{"formula": "monoclinic La₄PdPTe₂", "sg": "P2/m", "xc": "r2SCAN+rVV10", "avg. Im ε_inter for λ from 800 to 2500 nm": 15}
{"formula": "rhombohedral Ba₂Mn(BO₃)₂", "sg": "R3̄m", "xc": "HSE06", "calculated bandgap energy [eV]": 5.06}